| crystal | space group | case | functional | remark | result |
|---|---|---|---|---|---|
| Au$_7$Bi$_2$CdPd$_8$ | Cm | - | HSE06 hybrid DFT | doubtful: it includes the strain energy of another functional's geometry | enthalpy of formation -0.24 eV per atom |
| Mo$_2$Pt$_5$Rh$_2$ | C2/m | (100)-oriented surface, 8.2 Å film | r2SCAN meta-GGA | - | surface formation energy 2.28 J/m^2 |